Task: estimate the optB86b-vdW result for AuSb$_{2}$ (gold diantimonide) in Pa-3.
Answer: net magnetization 0.00 Bohr magnetons per atom